According to r²SCAN ΔSCF on r²SCAN+rVV10 geometries, a surface Ir atom (bonded to 9 Ir, and to N of the adsorbate; 0.1 Å above the adsorbate-free surface's top heavy atom; one of 3 alike) beside intact adsorbed NH on adsorbate-free Ir(111) (adsorbed at a surface density of 0.98 × 10¹⁴ per cm²) has an E_B(Ir 4f7/2) (E_F = 0, calibrated to one experimental line) of 60.60 eV, a XPS chemical shift of Ir 4f7/2 from the substrate component of -0.21 eV, an Ir 4f7/2 core-level shift excluding final-state screening, relative to the same line of the substrate of -0.26 eV and an Ir 4f7/2 XPS shift due to final-state effects, measured from the substrate's own peak of 0.05 eV.